We ran DFT (r2SCAN) on N<sub>O</sub>-N<sub>O</sub> in m-hafnium oxide (3-fold Hf-coordinated O site (mean distance 2.08 Å) and 3-fold Hf-coordinated O site (mean distance 2.08 Å), total magnetic moment 1 μB for q = +3 and 2 μB for q = +2, metastable configuration for q = +2) (remark: it has rearranged away from the named sites; such values missed their lab check) and found that its emission width at 0 K (electron capture at charge +3) is 0.53 eV. When Ru<sub>Sn</sub> in rutile tin dioxide (space group P4<sub>2</sub>/mnm, tetragonal) (net magnetization 3 μB (q = +1), 2 μB (q = 0)) is calculated with hybrid DFT (HSE06) (remark: such values missed their lab check), the emission width at 0 K (electron capture at charge +1) is 0.46 eV and the emission width at 0 K (hole capture at charge 0) is 0.46 eV.